{"formula": "LiCaAl2Si2", "sg": "P63/mmc", "xc": "DFT-PBEsol", "logarithmic mean energy of the phonons that couple [meV]": 17.9, "London penetration depth without defects [nm]": 87, "coherence length without defects [nm]": 2763, "product of λ and the phonons' mean square energy [meV²]": 212}